Li<sub>2</sub>MgAl<sub>2</sub>S<sub>5</sub> [No. 4] | DFT (r2SCAN) | cell volume per atom 20 A^3/atom
CrZrNb<sub>10</sub>Te<sub>16</sub> [No. 6] | DFT (r2SCAN) (remark: the magnetic order is undecided) | maximum local magnetic moment 3.17 μ_B | net magnetization 0.00 T | absolute DOS spin polarization at E<sub>F</sub> 0.00 % | energetic preference for ferromagnetism over the lowest-lying alternative ordering -2 meV per magnetic atom
Li<sub>3</sub>Zn<sub>4</sub>NbS<sub>8</sub> [No. 81] | DFT (r2SCAN) | cell volume per atom 20 A^3/atom
Be<sub>2</sub>GaPN<sub>4</sub> [No. 7] | DFT (r2SCAN) | density 4.20 g cm⁻³ | formation energy with respect to competing phases 3 meV per atom | cohesive energy (E<sub>coh</sub>) 5.14 eV atom⁻¹
Tl<sub>3</sub>InTiGeO<sub>10</sub> [No. 11] | hybrid DFT (HSE06) | calculated E<sub>g</sub> 1.8 eV
K<sub>2</sub>PdTe<sub>2</sub>(0 3 1) slab [No. 71] | r2SCAN+rVV10 | surface energy per unit area 0.4 J m-2
Ba<sub>5</sub>Y<sub>8</sub>Mn<sub>4</sub>O<sub>21</sub> [No. 87] | r2SCAN+U | maximum local magnetic moment 3.97 μ_B | net magnetization 0.00 T | energetic preference for ferromagnetism over the lowest-lying alternative ordering -5 meV per magnetic atom
Li3In11N12 [Cm] | a learned potential, on a structure that the potential relaxed and DFT didn't | volume of the MLFF-optimized structure without DFT optimization 14.17 A^3/atom | formation energy from a machine-learning potential on its own relaxed structure without DFT relaxation -0.095 eV atom⁻¹ | ML-potential decomposition energy (negative if stable, structure relaxed by the potential and not by DFT) 31 meV per atom